DFT results

When tetragonal LaLuNb2O8 (space group I-4) is calculated with DFT-LDA (remark: doubtful), the hole mass (harmonic mean over directions) is 1.895 m_e.
When tetragonal YBiO2I2 (space group P4mm) is calculated with LDA (VWN), the hole mass (harmonic mean over directions) is 0.618 m_e.
We ran mBJ on Ca2CdO3 (space group Immm) (remark: doubtful) and found that its hole mass (harmonic mean over directions) is 1.401 m_e.
When orthorhombic ordered Ba0.25Sr0.25Ca0.5O (space group Cmmm) is calculated with r2SCAN meta-GGA, the hole mass (harmonic mean over directions) is 1.098 m_e and the highest zone-centre vibration of the computed cell is 495.4 cm⁻¹.
When monoclinic CdSnO3 (space group C2/m) is calculated with r2SCAN+rVV10 (remark: doubtful), the hole mass (harmonic mean over directions) is 1.534 m_e.
We ran r2SCAN meta-GGA on trigonal Sr2CN2F2 (space group P-3m1) (remark: doubtful) and found that its hole mass (harmonic mean over directions) is 6.355 m_e.
We ran DFT (PBEsol) on CsLiGeF6 (space group P312) (remark: doubtful) and found that its hole mass (harmonic mean over directions) is 3.532 m_e.
We ran DFT (PBEsol) on MgScIrGe (space group F-43m) and found that its hole mass (harmonic mean over directions) is 0.420 m_e, its shear modulus (Hill average) is 31.71 GPa, its Young's modulus (Hill average) is 88.20 GPa, its elastic constant C11 is 139.8 GPa and its elastic constant C12 is 131.8 GPa.
We ran r2SCAN+D3(BJ)-ATM on monoclinic Rb3TaTeSePo2 (space group Cm) and found that its hole mass (harmonic mean over directions) is 0.750 m_e, its highest zone-centre vibration of the computed cell is 282.0 cm⁻¹ and its energy of mixing from Rb3TaSe2Po2 and Rb3TaTe2Po2 in the Fmm2 structure is -2.585 meV/atom.
We ran r2SCAN meta-GGA on orthorhombic SrCaMgP2 (space group Cmc2_1) and found that its hole mass (harmonic mean over directions) is 0.512 m_e.
We ran MS-PBEl on trigonal KCdTlCl6 (space group P312) (remark: doubtful) and found that its hole mass (harmonic mean over directions) is 3.891 m_e.
When rhombohedral MgAgCl3 (space group R-3) is calculated with r2SCAN+D3(BJ)-ATM (remark: doubtful), the hole mass (harmonic mean over directions) is 2.280 m_e.